First-principles data

formula, symmetry, case, theory, result
BiSbTe2, P3m1, "neutral Sb antisite on the Te site (site 5 of 6), 36 atoms per supercell", DFT (LDA), average displacement of first-nearest-neighbor atoms away from the defect site -0.073 Å; maximum host-atom displacement 0.085 Å
FeNiB2, Amm2, "Ga atom occupying a Fe lattice site, substituted fraction x = 1/6", DFT-PBE, length of lattice vector a 2.993 Å; lattice parameter b 2.977 Å; lattice parameter c 7.365 Å; mean distance between the dopant and its 7 nearest neighbours 2.306 Å; per-atom volume change ΔV/V0 2.486 %
C54-TiSi2, -, -, DFT-PBEsol, electronic DOS in a window of about ±0.2 eV centered on the Fermi energy 0.366 states/eV per atom
ordered Ta0.5Nb0.5N, P-6m2, "neutral N vacancy (next to 6 Ta), 32 atoms per supercell", DFT-PBE, electronic DOS in a window of about ±0.4 eV centered on the Fermi energy 0.203 states/eV per atom